Calculated properties

With GFN1-xTB (tight binding), we obtain for rhombohedral C3GeSi6 (space group No. 160) a wavenumber of the lowest-lying optical phonon at the Brillouin zone centre (negative if imaginary) of 75.18 1/cm.
With GGA-PBE, we obtain for rock-salt CSi (space group No. 225) (+3.6% strain along the [111] axis, no transverse cell relaxation) a wavenumber of the lowest-lying optical phonon at the Brillouin zone centre (negative if imaginary) of 306.9 1/cm.